First-principles data

orthorhombic B₄EuW [Cmmm, orthorhombic]; DFT (r2SCAN); shear modulus: 180 GPa; elastic modulus (E): 417 GPa
tetragonal Co₂EuP₂ [I4/mmm, tetragonal]; DFT (r2SCAN); shear modulus: 49 GPa
monoclinic BKS₃ [P2₁/c, monoclinic]; DFT (r2SCAN); shear modulus: 12 GPa; elastic modulus (E): 31 GPa
orthorhombic BaCuS₃Sc [Cmcm, orthorhombic]; DFT (r2SCAN); shear modulus: 39 GPa; elastic modulus (E): 98 GPa
tetragonal LaNaSe₂ [I4₁/amd, tetragonal]; DFT (r2SCAN); shear modulus: 24 GPa; elastic modulus (E): 60 GPa
monoclinic Cs₂O₁₀Sc₂Sn₃ [C2/m, monoclinic]; DFT (r2SCAN); shear modulus: 45 GPa; elastic modulus (E): 119 GPa
3C-barium ruthenate; DFT (r2SCAN); shear modulus: 100 GPa; elastic modulus (E): 252 GPa
trigonal BaNbO₆Ta [P312, trigonal]; DFT (r2SCAN); shear modulus: 37 GPa; elastic modulus (E): 99 GPa
LiO3 [Imm2]; r2SCAN+rVV10; shear modulus: 29 GPa; elastic modulus (E): 73 GPa
orthorhombic CoSiW [Pnma, orthorhombic], NSP calculation; DFT (r2SCAN); shear modulus: 138 GPa; elastic modulus (E): 355 GPa
triclinic B₇BeMn₈O₃₂Pb₈ [P1, triclinic]; r2SCAN+U; shear modulus: 36 GPa; elastic modulus (E): 92 GPa
tetragonal CaN₂Th [I4₁/amd, tetragonal]; DFT (r2SCAN); shear modulus: 72 GPa; elastic modulus (E): 182 GPa